First-principles data

Compound  Space group  System  Theory  Remark  Result  lab value
alpha-aluminum(III) oxide  -  point defect Feᵢ  G₀W₀@r²SCAN + r²SCAN relaxation energies  a lower state may be missing; less sure for a partly filled d or f shell; an unsure finite-size correction; the host's gap may be too narrow; not converged with the cell's size; not checked against measurements  trap level Et − Ev (3+/2+) 2.83 eV  -
monoclinic indium gallium zinc oxide  P2/m, no. 10  N_O–N_O pair, cation-ordered supercell, global-minimum configuration found per charge state  HSE06  its two charges lie on unlike sites or axes; not checked against measurements  trap level Et − Ev (+/-) 2.19 eV; dε(+1/-1)/dP, referenced to the VBM -3 meV/GPa; shift per unit pressure of the (+1/-1) trap depth measured from the conduction band edge, EC − ET 26 meV/GPa  -
single Co interstitial in borosilicate glass containing four B per 15 Si atoms  -  lowest-energy site per supercell, averaged over supercells  r²SCAN+rVV10 on r²SCAN geometries  not checked against measurements; the glass is a bond-switching model  trap level Et − Ev (2+/+) 1.68 eV; trap level Et − Ev (+/0) 4.01 eV; trap level Et − Ev (0/-) 4.63 eV  -
4H-carborundum  -  point defect Rhᵢ, minimum-energy configuration at every charge state  DD-r²SCAN  the spin is unsure; not checked against measurements  trap level Et − Ev (+/0) 1.45 eV; dε(+1/0)/dP, referenced to the VBM 20 meV/GPa; shift per unit pressure of the (+1/0) trap depth measured from the conduction band edge, EC − ET -17 meV/GPa  -
tetragonal ordered Ge₀.₂₅Si₀.₇₅  P-4m2, no. 115  point defect Auᵢ, alloy with ordered site occupancies  DD-RSH-CAM  a lower state may be missing; spin-orbit coupling matters here, and is left out; less sure for a partly filled d or f shell; a charge may not be stable; this method missed its lab check  trap level Et − Ev (+/0) 0.68 eV; trap depth Ec − Et (+/0) 0.21 eV; trap level Et − Ev (0/-) 0.81 eV; trap depth Ec − Et (0/-) 0.08 eV  -
wurtzite GaN  P63mc  K on Ga's site, in its lowest form at each charge  DD-r²SCAN  the spin is unsure; not checked against measurements  trap level Et − Ev (0/-) 1.49 eV; dε(0/-1)/dP, referenced to the VBM -1 meV/GPa; shift per unit pressure of the (0/-1) trap depth measured from the conduction band edge, EC − ET 38 meV/GPa  -
interstitial N inside the layer in free-standing monolayer MoSi2N4  -  -  dielectric-dependent range-separated hybrid r²SCAN  the same atoms are lower as another defect; such values missed their lab check  trap level Et − Ev (+/0) 0.52 eV; trap depth Ec − Et (+/0) 2.33 eV; vacuum-referenced (+1/0) charge transition level -5.51 eV; trap level Et − Ev (0/-) 1.42 eV; trap depth Ec − Et (0/-) 1.43 eV; vacuum-referenced (0/-1) charge transition level -4.61 eV  -
monoclinic hafnium(IV) oxide  -  point defect Agᵢ, minimum-energy configuration at every charge state  HSE06  not checked against measurements  trap level Et − Ev (3+/2+) 1.09 eV; dε(+3/+2)/dP, referenced to the VBM -6 meV/GPa; shift per unit pressure of the (+3/+2) trap depth measured from the conduction band edge, EC − ET 7 meV/GPa  -
a vacancy of Te beside a vacancy of Te in the same plane in free-standing monolayer 2H-MoTe2  -  -  rev-vdW-DF2  its spin or shape changed in this method; such values missed their lab check  trap level Et − Ev (0/-) 0.87 eV; trap depth Ec − Et (0/-) 0.24 eV; vacuum-referenced (0/-1) charge transition level -4.21 eV; trap level Et − Ev (-/2-) 1.40 eV; trap depth Ec − Et (-/2-) -0.29 eV; vacuum-referenced (-1/-2) charge transition level -3.68 eV  -
germanium  -  point defect Mn_Ge  DD-RSH-CAM  an unsure finite-size correction; spin-orbit coupling matters here, and is left out; less sure for a partly filled d or f shell; a charge may not be stable; this method missed its lab check  trap level Et − Ev (-/2-) 0.68 eV; trap depth Ec − Et (-/2-) 0.03 eV  Ge (Fd-3m): defect level above the valence band = 0.16 eV (for Mn, double acceptor, first ionization), defect level below the conduction band = 0.37 eV (for Mn, double acceptor, A2- state, resistivity)
B-Ta2O5  C2/c  Cr on Ta's site  G₀W₀@r²SCAN + r²SCAN relaxation energies  less sure for a partly filled d or f shell; the host's gap is unsure; not converged with the cell's size; not checked against measurements  trap level Et − Ev (+/0) 1.50 eV  -
substitutional niobium on the molybdenum sublattice of a suspended 2H-MoS₂ monolayer at 2% compressive biaxial strain  -  -  HSE06  such values missed their lab check  trap level Et − Ev (0/-) 0.59 eV; trap depth Ec − Et (0/-) 1.91 eV; vacuum-referenced (0/-1) charge transition level -5.69 eV  -